DFT-PBEsol predicts that Mg<sub>2</sub>ZrTiNi<sub>4</sub>Bi<sub>4</sub> in I-4 has a V/N of 19.2 Å³/atom. DFT-r2SCAN gives Heusler Co<sub>2</sub>MnGa a V/N of 11.4 Å³/atom. r2SCAN+D3(BJ) predicts that La2HFCl4 in C2/m has a V/N of 23.5 Å³/atom. MACE-MPA-0 (machine-learned potential) gives Cs<sub>8</sub>AgAuBr<sub>6</sub> in Immm a V/N of 50.3 Å³/atom. r2SCAN+rVV10 gives Cs2CuMnCl6 in I4/mmm a V/N of 24.8 Å³/atom. DFT (LDA) gives ordered Cd<sub>0.5</sub>Zn<sub>0.5</sub>S in I-42d a V/N of 20.9 Å³/atom. DFT-PBEsol predicts that Ge2Si2C in Imm2 has a V/N of 16.9 Å³/atom. PET-OMAD-S (machine-learned potential) gives Y3Au2Zn3 in Cmcm a V/N of 20.7 Å³/atom.